Computed values

According to GGA-PBE, the (010) orthorhombic cobalt nickel silicide CoNiSi2 surface (Pmc2_1) (t_film = 5.8 Å) has a density of states within about 0.2 eV of the Fermi level of 0.780 states/eV per atom. At the GGA-PBE level, the (100) monoclinic intermetallic Li2Au5 surface (C2/m) (t_film = 9.4 Å) shows a density of states within about 0.2 eV of the Fermi level of 0.265 states/eV per atom. According to GGA-PBE, the (010) orthorhombic Ge1 Si2 surface (Imm2) (H-terminated 11.7 Å slab) has a calculated band gap of 1.04 eV. At the GGA-PBEsol level, orthorhombic iron nickel boride FeNiB2 (Amm2) shows a lattice constant a of 2.990 Å, a lattice constant b of 2.855 Å and a lattice constant c of 7.272 Å. According to GGA-PBEsol, the (11-20) CuPt-type Ga2AsSb surface (t_film = 8.3 Å) has a surface energy of 0.56 J/m2. According to GGA-PBE, orthorhombic C1 N1 Ti4 (Cmmm) has a volume of 12.8 Å³/atom. At the GGA-PBEsol level, the (100) tetragonal hafnium oxide HfO2 surface (P4_2/nmc) (t_film = 8.9 Å) shows an ionization energy of 5.14 eV. According to GGA-PBEsol, vanadium-site tungsten (W_V) in rhombohedral gallium vanadium carbide GaVC2 (R3m) (1 out of 7) has a calculated widest gap near the Fermi level of 0.525 eV and a calculated gap between filled and empty levels of 0.000 eV.